Simulation summary

| crystal | case | functional | remark | result |
|---|---|---|---|---|
| SiH3N(CH3)2 + SiCl(CH3)3 → SiH2ClN(CH3)2 + SiH(CH3)3 (gas-phase ligand exchange) | - | ωB97X-D3(BJ) | - | reaction entropy ΔS_r (298 K, 1 bar) -5.0 J/(mol K); vibrational zero-point term in Δ_rH 2.7 kJ/mol |
| the gas-phase ligand exchange AlH(CH3)Cl + SiH4 → AlH2Cl + SiH3CH3 | - | ωB97X-D3(BJ) | - | reaction entropy ΔS_r (298 K, 1 bar) -4.4 J/(mol K); vibrational zero-point term in Δ_rH 2.0 kJ/mol |
| the gas-phase ligand exchange InH(CH3)2 + SiH4 → InH2(CH3) + SiH3CH3 | - | ωB97X-D3(BJ) | - | reaction entropy ΔS_r (298 K, 1 bar) 8.2 J/(mol K); vibrational zero-point term in Δ_rH 0.8 kJ/mol |
| gas-phase protolysis Hf(N(CH3)2)3Cp + HCOOH → Hf(N(CH3)2)3(HCOO) + CpH | - | ωB97X-D3(BJ) | - | reaction entropy ΔS_r (298 K, 1 bar) 7.0 J/(mol K); vibrational zero-point term in Δ_rH -3.0 kJ/mol |
| gas-phase conversion of WH(O)F3 to WH2(O)F2 via protonolysis by H2 with release of HF | - | ωB97X-D3(BJ) | - | reaction entropy ΔS_r (298 K, 1 bar) 27.1 J/(mol K); vibrational zero-point term in Δ_rH 12.1 kJ/mol |
| the gas-phase protolysis Rh(acac)(cod) + H2O2 → Rh(OOH)(cod) + Hacac | Hacac: acetylacetone (enol), acac: acetylacetonate, cod: 1,5-cyclooctadiene | ωB97X-D3(BJ) | - | reaction entropy ΔS_r (298 K, 1 bar) 28.7 J/(mol K); vibrational zero-point term in Δ_rH 0.3 kJ/mol |
| gas-phase conversion of SiCl2(NH2)2 to SiCl(NH2)3 via protonolysis by NH3 with release of HCl | - | ωB97X-D3(BJ) | - | reaction entropy ΔS_r (298 K, 1 bar) -3.4 J/(mol K); vibrational zero-point term in Δ_rH -7.4 kJ/mol |
| the gas-phase ligand exchange TiHCl3 + AlH3 → TiH2Cl2 + AlH2Cl | - | ωB97X-D3(BJ) | - | reaction entropy ΔS_r (298 K, 1 bar) 19.0 J/(mol K); vibrational zero-point term in Δ_rH 0.5 kJ/mol |
| the gas-phase ligand exchange Hf(C2H5)Cl3 + Zn(C2H5)2 → Hf(C2H5)2Cl2 + Zn(C2H5)Cl | - | ωB97X-D3(BJ) | - | reaction entropy ΔS_r (298 K, 1 bar) -2.2 J/(mol K); vibrational zero-point term in Δ_rH -2.0 kJ/mol |
| vapor-phase protonolysis of Sn(N(CH3)2)4 with N2H4, yielding Sn(N(CH3)2)3(NH2NH) + HN(CH3)2 | - | ωB97X-D3(BJ) | - | reaction entropy ΔS_r (298 K, 1 bar) 32.2 J/(mol K); vibrational zero-point term in Δ_rH -0.5 kJ/mol |
| insertion channel of the gas-phase GeH2 + InCl3 reaction leading to In(GeH2Cl)Cl2 | - | ωB97X-D3(BJ) | - | reaction entropy ΔS_r (298 K, 1 bar) -141.3 J/(mol K); vibrational zero-point term in Δ_rH 14.6 kJ/mol |
| the gas-phase ligand exchange NbH3F2 + SiH4 → NbH4F + SiH3F | - | ωB97X-D3(BJ) | - | reaction entropy ΔS_r (298 K, 1 bar) 24.3 J/(mol K); vibrational zero-point term in Δ_rH -3.3 kJ/mol |
| gas-phase oxidative addition Ru(cymene) + Si2H6 → Ru(cymene)(SiH3)2 | cymene: p-cymene | ωB97X-D3(BJ) (ωB97X-V for some structures) | a species has a lower, rearranged form; a species is a high-lying triplet, not what would really form | reaction entropy ΔS_r (298 K, 1 bar) -164.3 J/(mol K); vibrational zero-point term in Δ_rH 8.7 kJ/mol |
| gas-phase protolysis MoHCp(CO)3 + CH3OH → Mo(CH3O)Cp(CO)3 + H2 | - | ωB97X-D3(BJ) | - | reaction entropy ΔS_r (298 K, 1 bar) -47.1 J/(mol K); vibrational zero-point term in Δ_rH -18.7 kJ/mol |
| the gas-phase protolysis WBr2F3 + HF → WBrF4 + HBr | - | ωB97X-D3(BJ) | - | reaction entropy ΔS_r (298 K, 1 bar) 1.1 J/(mol K); vibrational zero-point term in Δ_rH -5.1 kJ/mol |
| gas-phase oxidative addition Pt(CH3)2(cod) + H2S → PtH(CH3)2(cod)(SH) | cod: 1,5-cyclooctadiene | ωB97X-D3(BJ) | the path may end in a higher isomer of the product | reaction entropy ΔS_r (298 K, 1 bar) -156.4 J/(mol K); vibrational zero-point term in Δ_rH 15.7 kJ/mol |
| gas-phase reaction Hf(N(CH3)2)3Cp + SiH(NH2)3 → HfH(N(CH3)2)3 + Si(NH2)3(cyclo[CHCHCHCHCH]) | second reactant: a molecular model of a hydride on nitride; surface modeled: silicon nitride | ωB97X-D3(BJ) | - | reaction entropy ΔS_r (298 K, 1 bar) 21.8 J/(mol K); vibrational zero-point term in Δ_rH -8.5 kJ/mol |
| the gas-phase protolysis Ta(CH3)3(OH)Cl + H2O → Ta(CH3)3(OH)2 + HCl | - | ωB97X-D3(BJ) | - | reaction entropy ΔS_r (298 K, 1 bar) 6.8 J/(mol K); vibrational zero-point term in Δ_rH -8.8 kJ/mol |
| formation of RuH(dmbd)(PH2)(CO)2 by gas-phase oxidative addition of PH3 to Ru(dmbd)(CO)2 | dmbd: 2,3-dimethylbutadiene | ωB97X-D3(BJ) | a species has a lower, rearranged form | reaction entropy ΔS_r (298 K, 1 bar) -162.7 J/(mol K); vibrational zero-point term in Δ_rH 9.4 kJ/mol |
| the gas-phase protolysis SiH(CH3)2(NH2) + NH3 → SiH(CH3)(NH2)2 + CH4 | - | ωB97X-D3(BJ) | - | reaction entropy ΔS_r (298 K, 1 bar) -4.6 J/(mol K); vibrational zero-point term in Δ_rH -0.2 kJ/mol |
| the gas-phase protolysis Pt(MeCp)(CH3)3 + PH3 → Pt(MeCp)(CH3)2(PH2) + CH4 | - | ωB97X-D3(BJ) | - | reaction entropy ΔS_r (298 K, 1 bar) -11.4 J/(mol K); vibrational zero-point term in Δ_rH 6.3 kJ/mol |
| the gas-phase protolysis MoO2(NH2)Cl + NH3 → MoO2(NH2)2 + HCl | - | ωB97X-D3(BJ) | - | reaction entropy ΔS_r (298 K, 1 bar) -6.3 J/(mol K); vibrational zero-point term in Δ_rH -10.6 kJ/mol |
| gas-phase silylation Pt(MeCp)(CH3)3 + Si2Cl6 → Pt(SiCl3)(MeCp)(CH3)2 + SiCl3CH3 | - | ωB97X-D3(BJ) | - | reaction entropy ΔS_r (298 K, 1 bar) -3.6 J/(mol K); vibrational zero-point term in Δ_rH 1.8 kJ/mol |
| gas-phase oxidative addition TaHCp2 + SiH4 → TaH2(SiH3)Cp2 | - | ωB97X-D3(BJ) | - | reaction entropy ΔS_r (298 K, 1 bar) -163.5 J/(mol K); vibrational zero-point term in Δ_rH 14.8 kJ/mol |
| gas-phase protolysis Ta((CH3)3CN)(N(CH3)2)3 + CH3OH → Ta((CH3)3CN)(N(CH3)2)2(CH3O) + HN(CH3)2 | - | ωB97X-D3(BJ) | - | reaction entropy ΔS_r (298 K, 1 bar) 21.1 J/(mol K); vibrational zero-point term in Δ_rH 2.5 kJ/mol |
| gas-phase protolysis Cu(iPr-amd) + HI → CuI + HiPr-amd | HiPr-amd: N,N'-diisopropylacetamidine, iPr-amd: N,N'-diisopropylacetamidinate | ωB97X-D3(BJ) | - | reaction entropy ΔS_r (298 K, 1 bar) 20.0 J/(mol K) |
| the gas-phase protolysis SiH(CH3)(NH2)2 + NH3 → SiH(NH2)3 + CH4 | - | ωB97X-D3(BJ) | - | reaction entropy ΔS_r (298 K, 1 bar) -21.1 J/(mol K); vibrational zero-point term in Δ_rH 1.6 kJ/mol |
| the gas-phase ligand exchange Ta(CH3O)5 + Al(CH3)3 → Ta(CH3O)4(CH3) + Al(CH3O)(CH3)2 | - | ωB97X-D3(BJ) | - | reaction entropy ΔS_r (298 K, 1 bar) 8.0 J/(mol K); vibrational zero-point term in Δ_rH 1.8 kJ/mol |
| TiF4 + GeH4 → TiHF3 + GeH3F (gas-phase ligand exchange) | - | ωB97X-D3(BJ) | - | reaction entropy ΔS_r (298 K, 1 bar) 27.2 J/(mol K); vibrational zero-point term in Δ_rH -0.8 kJ/mol |
| the gas-phase abstraction Ga(C2H5)3 + Cl → Ga(CH3CH)(C2H5)2 + HCl | - | ωB97X-D3(BJ) | - | reaction entropy ΔS_r (298 K, 1 bar) 32.4 J/(mol K); vibrational zero-point term in Δ_rH -15.6 kJ/mol |
| the gas-phase ligand exchange WH3(O)Cl + BH3 → WH4(O) + BH2Cl | - | ωB97X-D3(BJ) | - | reaction entropy ΔS_r (298 K, 1 bar) 17.3 J/(mol K); vibrational zero-point term in Δ_rH -2.1 kJ/mol |
| PtHF5 + BH3 → PtH2F4 + BH2F (gas-phase ligand exchange) | - | ωB97X-D3(BJ) | a species has a lower, rearranged form | reaction entropy ΔS_r (298 K, 1 bar) 14.5 J/(mol K); vibrational zero-point term in Δ_rH 8.1 kJ/mol |